Calculated properties

Compound	Case	Method	Remark	Dissociation energy at 0 K [eV]
gas-phase dissociation TiMeCl3⁻ → TiMeCl2⁻ + Cl	-	ωB97M-V//ωB97X-D3(BJ)	not checked against measurements; unsure, as CCSD(T) disagrees	4.88
gas-phase dissociation nPrNH2⁺ → CH3CH2CHNH2 + H⁺	parent molecule: propylamine	ωB97M-V//ωB97X-D3(BJ)	not checked against measurements	8.67